| crystal | space group | method | result |
|---|---|---|---|
| C8H20AuClN4O2 | C2/c | r²SCAN+rVV10 | nearest neighbours (H–O) 0.98 Å; nearest neighbours (N–H) 1.02 Å; nearest neighbours (H–C) 1.09 Å; nearest neighbours (N–C) 1.33 Å; nearest neighbours (Au–C) 2.05 Å; nearest neighbours (H–Cl) 2.12 Å |
| VW2Mo | Immm | r²SCAN | unscreened plasma energy of free electrons 6.88 eV; least unscreened plasma energy over polarisations 6.69 eV; lowest plasmon 10.94 eV; plasmonic quality −ε1/ε2 at 633 nm 0.02; sunlight absorbed by an opaque piece 36 %; daylight through a 10 nm film 17 % |